Calculated properties

formula, system, theory, remark, result
wurtzite AlN, "Ga substitutional on Al adjacent to a Ge substitutional on Al (Ga_Al–Ge_Al), charge 0, spin 1/2, about Cs symmetry, nucleus: Al with 4 N at 1.86 to 1.89 Å, 3.19 Å from the atom with the most spin", r2SCAN on HSE06 geometries, this charge is never the stable one, e²qQ/h of ²⁷Al 1.76 MHz; net unpaired spin inside the atomic Voronoi polyhedron 0.014 electrons
sapphire (Al₂O₃), "Hf substitutional on Al adjacent to a Hf substitutional on Al (Hf_Al–Hf_Al), charge 0, spin 1, about Ci symmetry, nucleus: Al with 6 O at 1.77 to 2.03 Å, 3.32 Å from the atom with the most spin, mean of 2 alike", HSE, the ground state is unsure, e²qQ/h of ²⁷Al -7.96 MHz; η_EFG 0.35; net unpaired spin inside the atomic Voronoi polyhedron 0.006 electrons; N_s↑ − N_s↓ in the atom's PAW sphere 0.003 electrons; p-orbital spin population in the atom's PAW sphere 0.003 electrons; integrated d spin density inside the atomic PAW sphere 0.001 electrons